Computed values

r²SCAN-D4//rev-vdW-DF2 predicts that solid Ga(C8H14NO)(NMe2)2 (C8H14NO has SMILES CC([O-])=CC(C)=NC(C)C) (molecular crystal, sp. gr. P21/c, Z(primitive) = 4) (remark: the same calculation in rev-vdW-DF2 missed its lab check on differences between like compounds) has a molar enthalpy of sublimation at T = 298 K of 109.5 kJ mol⁻¹.

r²SCAN+rVV10//rev-vdW-DF2 gives the sublimation 1/2 Ag2(C10H19N2)2(s) → AgC10H19N2(g) (C10H19N2 has SMILES CC(C)(C)N=C1CCC(C)(C)[N-]1) (molecular crystal, space group P21/c, 2 formula units per primitive cell) (remark: the same calculation in rev-vdW-DF2 missed its lab check on differences between like compounds) a molar enthalpy of sublimation at T = 298 K of 270.9 kJ mol⁻¹.